Simulation summary

| Formula | Symmetry | Case | Theory | Remark | Result |
|---|---|---|---|---|---|
| In2PAs | Cm | Se substituting for P (site 1 of 4), 1 in 8 | DFT (PBEsol) | doubtful: it relaxed to a cell whose proportions differ from the given one's by over 8% | ΔE_sub 0.02 eV |
| ScGa4Al3N8 | Cm | neutral Ga vacancy (site 4 of 4), 32-atom cell | hybrid DFT (HSE06) | - | calculated largest gap near EF 1.085 eV; net spin magnetic moment per cell 3 μ_B; maximum spin magnetic moment on a single atom 0.597 μ_B |